Simulation summary

the gas-phase reaction CH3CH2CCH → CH2CCH + CH3 was studied in a collision-limit estimate on CCSD(T)//PBE0-D3(BJ) with Lindemann falloff (remark: not checked against measurements), where its log10 of an upper bound on the rate constant in s⁻¹ (300 °C, in 100 Pa of N2) equals -11.4.
the gas-phase reaction Sc(acac)3 → Sc(acac)2(CH3) + CH3C(O)CHCO (acac: acetylacetonate) was studied in transition-state theory on PBE0-D3(BJ)//ωB97M-V with Lindemann falloff (remark: the same calculation in ωB97M-V missed its lab check on main-group rates; the saddle lies below the separated products; a bond opens before this saddle, over an unknown barrier), where its log10 of an upper bound on the rate constant in s⁻¹ (300 °C, in 100 Pa of N2) equals -14.3.
the gas-phase reaction CHCCHCHCHO → CHCCHCHCO + H was studied in a collision-limit estimate on CCSD(T)//PBE0-D3(BJ) with Lindemann falloff (remark: not checked against measurements), where its log10 of an upper bound on the rate constant in s⁻¹ (300 °C, in 100 Pa of N2) equals -15.3.
Within a collision-limit estimate on PBE0-D3(BJ) with Lindemann falloff, the gas-phase reaction CuO → Cu + O (remark: not checked against measurements) is found to have a log10 of an upper bound on the rate constant in s⁻¹ (300 °C, in 100 Pa of N2) of -17.4.
the gas-phase reaction Ti(CH3)2Cp2 → Ti(CH3)2Cp + Cp was studied in a collision-limit estimate on CCSD(T)//PBE0-D3(BJ) with Lindemann falloff (remark: not checked against measurements), where its log10 of an upper bound on the rate constant in s⁻¹ (300 °C, in 100 Pa of N2) equals -8.9.
Within a collision-limit estimate on ωB97M(2)//PBE0-D3(BJ) with Lindemann falloff, the gas-phase reaction CH3CHCH2 → CH2CH + CH3 (remark: not checked against measurements) is found to have a log10 of an upper bound on the rate constant in s⁻¹ (300 °C, in 100 Pa of N2) of -20.6.
Within a collision-limit estimate on PBE0-D3(BJ) with Lindemann falloff, the gas-phase reaction SiI3N(CH3)2 → SiI2N(CH3)2 + I (remark: not checked against measurements) is found to have a log10 of an upper bound on the rate constant in s⁻¹ (300 °C, in 100 Pa of N2) of -7.9.
Within transition-state theory on ωB97M(2)//PBE0-D3(BJ) with Lindemann falloff, the gas-phase reaction Zr(N(CH3)2)4 → Zr(CH3NCH2)(N(CH3)2)2 + HN(CH3)2 (remark: the same calculation in ωB97M-V missed its lab check on main-group rates; the saddle lies below the separated products) is found to have a log10 of an upper bound on the rate constant in s⁻¹ (300 °C, in 100 Pa of N2) of -2.7.
Within a collision-limit estimate on CCSD(T)//PBE0-D3(BJ) with Lindemann falloff, the gas-phase reaction Si(CH3)3(OC(CH3)(CHC(CH3)(O))) → Si(CH3)3(OC(CH2)(CHC(CH3)(O))) + H (remark: not checked against measurements) is found to have a log10 of an upper bound on the rate constant in s⁻¹ (300 °C, in 100 Pa of N2) of -16.9.
Within a collision-limit estimate on ωB97M(2)//PBE0-D3(BJ) with Lindemann falloff, the gas-phase reaction NH3 → NH2 + H (remark: not checked against measurements) is found to have a log10 of an upper bound on the rate constant in s⁻¹ (300 °C, in 100 Pa of N2) of -29.8.
Within a collision-limit estimate on ωB97M(2)//PBE0-D3(BJ) with Lindemann falloff, the gas-phase reaction CH3NHCCH → CH3NCCH + H (remark: not checked against measurements) is found to have a log10 of an upper bound on the rate constant in s⁻¹ (300 °C, in 100 Pa of N2) of -15.6.
the gas-phase reaction AlH(CH3)Cl → AlHCl + CH3 was studied in a collision-limit estimate on ωB97M-V//PBE0-D3(BJ) with Lindemann falloff (remark: not checked against measurements), where its log10 of an upper bound on the rate constant in s⁻¹ (300 °C, in 100 Pa of N2) equals -15.3.
the gas-phase reaction cyclo[C(CH2CH3)(SiI3)CHCHCHCH] → cyclo[C(CH2CH3)(SiI2)CHCHCHCH] + I was studied in a collision-limit estimate on ωB97M-V//PBE0-D3(BJ) with Lindemann falloff (remark: not checked against measurements), where its log10 of an upper bound on the rate constant in s⁻¹ (300 °C, in 100 Pa of N2) equals -8.6.
the gas-phase reaction AlHBr2 → AlBr2 + H was studied in a collision-limit estimate on PBE0-D3(BJ) with Lindemann falloff (remark: not checked against measurements), where its log10 of an upper bound on the rate constant in s⁻¹ (300 °C, in 100 Pa of N2) equals -16.6.
Within a collision-limit estimate on ωB97M(2)//PBE0-D3(BJ) with Lindemann falloff, the gas-phase reaction ZnBr2 → ZnBr + Br (remark: not checked against measurements) is found to have a log10 of an upper bound on the rate constant in s⁻¹ (300 °C, in 100 Pa of N2) of -22.8.
Within a collision-limit estimate on PBE0-D3(BJ) with Lindemann falloff, the gas-phase reaction Al(iPr-amd)I2 → AlI2 + iPr-amd (iPr-amd: N,N'-diisopropylacetamidinate) (remark: not checked against measurements) is found to have a log10 of an upper bound on the rate constant in s⁻¹ (300 °C, in 100 Pa of N2) of -24.3.